Computed values

Boltzmann equation in PET-MAD, on a structure that the potential relaxed and DFT didn't predicts that CuGaGe₂P₄ (#82) (temperature: 300) has a fractional contribution of the wave-like channel to κph at T = 300 K from the BTE using a machine-learning potential (MLP) of 0.0 %, a Γ_4ph/Γ_total of heat-carrying modes (300 K, BTE, ML potential) of 13 % and a phonon MFP at 50% of cumulative κL at 300 K from the Boltzmann transport equation with an MLIP of 326.8 nm.
Boltzmann equation in PET-MAD, on a structure that the potential relaxed and DFT didn't predicts that Rb2S3 (Cmc21) (temperature: 300) has a fractional contribution of the wave-like channel to κph at T = 300 K from the BTE using a machine-learning potential (MLP) of 15 %, a Γ_4ph/Γ_total of heat-carrying modes (300 K, BTE, ML potential) of 11 % and a phonon MFP at 50% of cumulative κL at 300 K from the Boltzmann transport equation with an MLIP of 12.6 nm.
Boltzmann equation in PET-MAD, on a structure that the potential relaxed and DFT didn't gives ILaN₂Th (#107) (temperature: 300) a fractional contribution of the wave-like channel to κph at T = 300 K from the BTE using a machine-learning potential (MLP) of 2 %, a Γ_4ph/Γ_total of heat-carrying modes (300 K, BTE, ML potential) of 18 % and a phonon MFP at 50% of cumulative κL at 300 K from the Boltzmann transport equation with an MLIP of 16.9 nm.
Boltzmann equation in PET-MAD, on a structure that the potential relaxed and DFT didn't gives INSrZn (#63) (temperature: 300) a fractional contribution of the wave-like channel to κph at T = 300 K from the BTE using a machine-learning potential (MLP) of 2 %, a Γ_4ph/Γ_total of heat-carrying modes (300 K, BTE, ML potential) of 13 % and a phonon MFP at 50% of cumulative κL at 300 K from the Boltzmann transport equation with an MLIP of 20.5 nm.
Boltzmann equation in PET-MAD, on a structure that the potential relaxed and DFT didn't predicts that Cs₄NaP₃Th (#12) (temperature: 300) has a fractional contribution of the wave-like channel to κph at T = 300 K from the BTE using a machine-learning potential (MLP) of 30 %, a Γ_4ph/Γ_total of heat-carrying modes (300 K, BTE, ML potential) of 24 % and a phonon MFP at 50% of cumulative κL at 300 K from the Boltzmann transport equation with an MLIP of 3.2 nm.
Boltzmann equation in PET-MAD, on a structure that the potential relaxed and DFT didn't predicts that InLaS₃ (#62) (temperature: 300) has a fractional contribution of the wave-like channel to κph at T = 300 K from the BTE using a machine-learning potential (MLP) of 16 %, a Γ_4ph/Γ_total of heat-carrying modes (300 K, BTE, ML potential) of 5 % and a phonon MFP at 50% of cumulative κL at 300 K from the Boltzmann transport equation with an MLIP of 13.5 nm.
Boltzmann equation in PET-OMat, on a structure that the potential relaxed and DFT didn't predicts that Sm2VPO8 (P21) (temperature: 300) has a fractional contribution of the wave-like channel to κph at T = 300 K from the BTE using a machine-learning potential (MLP) of 24 %, a Γ_4ph/Γ_total of heat-carrying modes (300 K, BTE, ML potential) of 7 %, a phonon MFP at 50% of cumulative κL at 300 K from the Boltzmann transport equation with an MLIP of 9.7 nm, a lattice thermal conductivity along the a axis at 300 K from the Boltzmann transport equation with a machine learning interatomic potential of 1.44 W m⁻¹ K⁻¹, a BTE-calculated LTC along the b axis at 300 K using a machine-learning force field (MLFF) of 1.87 W m⁻¹ K⁻¹ and a lattice thermal conductivity along the c axis at 300 K (BTE, MLIP) of 1.55 W m⁻¹ K⁻¹.
Boltzmann equation in PET-MAD, on a structure that the potential relaxed and DFT didn't predicts that F₄N₂SrTh₂ (#139) (temperature: 300) has a fractional contribution of the wave-like channel to κph at T = 300 K from the BTE using a machine-learning potential (MLP) of 7 %, a Γ_4ph/Γ_total of heat-carrying modes (300 K, BTE, ML potential) of 7 % and a phonon MFP at 50% of cumulative κL at 300 K from the Boltzmann transport equation with an MLIP of 9.1 nm.
Boltzmann equation in PET-OMAD, on a structure that the potential relaxed and DFT didn't predicts that Ru₃Sb₂Ti₂ (#160) (temperature: 300) has a fractional contribution of the wave-like channel to κph at T = 300 K from the BTE using a machine-learning potential (MLP) of 1 %, a Γ_4ph/Γ_total of heat-carrying modes (300 K, BTE, ML potential) of 3 % and a phonon MFP at 50% of cumulative κL at 300 K from the Boltzmann transport equation with an MLIP of 46.1 nm.
Boltzmann equation in PET-MAD, on a structure that the potential relaxed and DFT didn't gives Be₃N₄W (#215) (temperature: 300) a fractional contribution of the wave-like channel to κph at T = 300 K from the BTE using a machine-learning potential (MLP) of 1 %, a Γ_4ph/Γ_total of heat-carrying modes (300 K, BTE, ML potential) of 4 % and a phonon MFP at 50% of cumulative κL at 300 K from the Boltzmann transport equation with an MLIP of 152.9 nm.
Boltzmann equation in PET-MAD, on a structure that the potential relaxed and DFT didn't predicts that sodium lutetium tetrafluoride (NaLuF₄) (#141) (temperature: 300) has a fractional contribution of the wave-like channel to κph at T = 300 K from the BTE using a machine-learning potential (MLP) of 18 %, a Γ_4ph/Γ_total of heat-carrying modes (300 K, BTE, ML potential) of 9 % and a phonon MFP at 50% of cumulative κL at 300 K from the Boltzmann transport equation with an MLIP of 15.1 nm.
Boltzmann equation in PET-MAD, on a structure that the potential relaxed and DFT didn't gives K₃Na₂P₃Th (#12) (temperature: 300) a fractional contribution of the wave-like channel to κph at T = 300 K from the BTE using a machine-learning potential (MLP) of 33 %, a Γ_4ph/Γ_total of heat-carrying modes (300 K, BTE, ML potential) of 16 % and a phonon MFP at 50% of cumulative κL at 300 K from the Boltzmann transport equation with an MLIP of 6.7 nm.
Boltzmann equation in PET-MAD, on a structure that the potential relaxed and DFT didn't gives AgLaSe₂ (#113) (temperature: 300) a fractional contribution of the wave-like channel to κph at T = 300 K from the BTE using a machine-learning potential (MLP) of 16 %, a Γ_4ph/Γ_total of heat-carrying modes (300 K, BTE, ML potential) of 14 % and a phonon MFP at 50% of cumulative κL at 300 K from the Boltzmann transport equation with an MLIP of 9.4 nm.
Boltzmann equation in PET-MAD, on a structure that the potential relaxed and DFT didn't predicts that GeI₂La₂ (#164) (temperature: 300) has a fractional contribution of the wave-like channel to κph at T = 300 K from the BTE using a machine-learning potential (MLP) of 1 %, a Γ_4ph/Γ_total of heat-carrying modes (300 K, BTE, ML potential) of 9 % and a phonon MFP at 50% of cumulative κL at 300 K from the Boltzmann transport equation with an MLIP of 41.6 nm.
Boltzmann equation in PET-MAD, on a structure that the potential relaxed and DFT didn't gives BaO₂Pd (#63) (temperature: 300) a fractional contribution of the wave-like channel to κph at T = 300 K from the BTE using a machine-learning potential (MLP) of 4 %, a Γ_4ph/Γ_total of heat-carrying modes (300 K, BTE, ML potential) of 7 % and a phonon MFP at 50% of cumulative κL at 300 K from the Boltzmann transport equation with an MLIP of 14.5 nm.
Boltzmann equation in PET-MAD, on a structure that the potential relaxed and DFT didn't predicts that In₂N₄SnZn (#121) (temperature: 300) has a fractional contribution of the wave-like channel to κph at T = 300 K from the BTE using a machine-learning potential (MLP) of 0.0 %, a Γ_4ph/Γ_total of heat-carrying modes (300 K, BTE, ML potential) of 7 %, a phonon MFP at 50% of cumulative κL at 300 K from the Boltzmann transport equation with an MLIP of 205.1 nm, a lattice thermal conductivity along the a axis at 300 K from the Boltzmann transport equation with a machine learning interatomic potential of 48.77 W m⁻¹ K⁻¹, a BTE-calculated LTC along the b axis at 300 K using a machine-learning force field (MLFF) of 48.77 W m⁻¹ K⁻¹ and a lattice thermal conductivity along the c axis at 300 K (BTE, MLIP) of 51.31 W m⁻¹ K⁻¹.